Simulation summary

(Y, W)-codoped t-HfO2 (P42/nmc) with dopants on 12.5% and 6.25% of cation sites, respectively, fully relaxed Hf26Y4W2O64 supercell, one special quasi-random structure by r2SCAN (remark: not checked against measurements; the tetragonal cell is distorted, and is tetragonal only on average) -> mean optical permittivity 4.74
slab model of the orthorhombic Pca21 Hf0.5Zr0.5O2 (111) surface (free-standing, 6 cation layers), polar axis c, Hf and Zr in alternate planes, with 1 × (OH⁻ added on the positive face and H⁺ added on the negative face), doped with 2 N for O and 1 O vacancy per 45 Å² cell, dopants in the middle layers by LDA on r²SCAN+rVV10 geometries (remark: not checked against measurements) -> solution energy (taking up NH3 and giving off H2O) 2.998 eV per N
entrance-channel complex of the gas-phase WH3(O)Cl + AlH3 → WH4(O) + AlH2Cl exchange reaction, singlet spin state by ωB97X-D3(BJ) (ωB97X-V for some structures) -> entropy at 298 K and 1 bar relative to the separated reactants -152.4 J/(mol K)
(0001) face of β-Si3N4 bearing 6.0 NH2 and 6.0 NH per 100 Å², reaction N-H* + SiH3Me → N-SiH2Me* + H2 (first ligand exchange), simulation box cross-sectional area: 1.50 nm2 by transition-state theory on HSE06-D3(BJ)//r²SCAN+rVV10 with a ωB97M-V cluster correction (remark: r2SCAN+rVV10 missed its lab check on barriers) -> log10 of the rate constant of crossing the barrier in s⁻¹ (from the adsorbed state, 300 °C) -1.3, log10 of the rate constant of crossing the barrier in s⁻¹ (from the adsorbed state, 400 °C) 0.5